Computed values

| crystal | space group | functional | remark | result |
|---|---|---|---|---|
| CdS4Te2Zn5 | P3m1 | WC | doubtful: the gap is so narrow that the bands may be inverted | hole mass (harmonic mean over directions) 0.228 m_e |
| Al2N4ScY | P4mm | r²SCAN+D3(BJ)-ATM | - | hole mass (harmonic mean over directions) 0.385 m_e |
| tristrontium diphosphide | C2/m | r²SCAN | doubtful | hole mass (harmonic mean over directions) 0.916 m_e |
| C3Mg2N6Zn | C2/m | GLLB-SC | - | hole mass (harmonic mean over directions) 1.149 m_e |
| Ba2OPo | P4/nmm | LDA | - | hole mass (harmonic mean over directions) 0.536 m_e; shear modulus (Hill average) 18.13 GPa; Young's modulus (Hill average) 48.02 GPa; elastic constant C11 72.85 GPa; elastic constant C12 54.25 GPa |
| Ca2IInO6 | R3 | LAK | - | hole mass (harmonic mean over directions) 3.210 m_e |
| PbPt2SiTi2 | P-4m2 | mTASK | - | hole mass (harmonic mean over directions) 0.595 m_e |
| CdCsLiTe2 | I-4m2 | TM | - | hole mass (harmonic mean over directions) 0.502 m_e |
| Be2Mg2SeTe3 | R3m | r²SCAN | - | hole mass (harmonic mean over directions) 0.468 m_e |
| lanthanum dititanate | C2/m | AM05 | doubtful | hole mass (harmonic mean over directions) 1.528 m_e |
| InN4Sc2Y | Cmmm | PBEsol | doubtful: two programs disagree under PBEsol | hole mass (harmonic mean over directions) 0.744 m_e |
| CdZn7S5Se3 | P3m1 | r²SCAN+rVV10 | - | hole mass (harmonic mean over directions) 0.502 m_e |
| AuBr2Cs3 | I4/mmm | PBEsol | - | hole mass (harmonic mean over directions) 0.800 m_e; shear modulus (Hill average) 5.30 GPa; Young's modulus (Hill average) 13.81 GPa; elastic constant C11 18.50 GPa; elastic constant C12 13.27 GPa |
| Al6InN8Sc | P3m1 | r²SCAN | - | hole mass (harmonic mean over directions) 0.860 m_e |
| CoSiV | F-43m | TASK | doubtful | hole mass (harmonic mean over directions) 1.280 m_e |
| CdMg2Se2Te2Zn | Pmm2 | vdW-DF3-opt1 | - | hole mass (harmonic mean over directions) 0.301 m_e; energy of mixing from Mg2CdZnTe4 and Mg2CdZnSe4 in the Pmm2 structure 18.92 meV/atom |